Na₃B₂₀ (P2/m), fluorine on the boron site (site 2 of 6), 1-in-40 replacement by r²SCAN+rVV10 -> density of states within about 0.4 eV of the Fermi level 0.081 states/eV per atom
MgZn2-type ScTc₂, neutral missing technetium atom (6-fold site), 36-atom supercell by vdW-DF3-opt1 -> density of states within about 0.4 eV of the Fermi level 0.979 states/eV per atom
CaAl₂Si₂ (P6₃/mmc), neutral missing calcium atom, 30-atom supercell by MS0 -> density of states within about 0.4 eV of the Fermi level 0.220 states/eV per atom
B11 TiAu (P4/nmm), silver on the gold site, 6.25% Ag doping by mBEEF -> density of states within about 0.4 eV of the Fermi level 0.543 states/eV per atom
Co₃AlSi₅ (C2/c) by r²SCAN+rVV10 -> density of states within about 0.4 eV of the Fermi level 0.455 states/eV per atom
Y₈Ge₃PS₄ (R3̄m) by DFT-LDA -> density of states within about 0.4 eV of the Fermi level 0.231 states/eV per atom
Sc₂HfZr₂Co₂ (P1) by r²SCAN+rVV10 -> density of states within about 0.4 eV of the Fermi level 1.071 states/eV per atom
Ni₇RhAl₈ (Cmmm), middle dopant pair by r2SCAN meta-GGA -> density of states within about 0.4 eV of the Fermi level 0.438 states/eV per atom, interaction energy of the pair (negative for attraction) 0.006 eV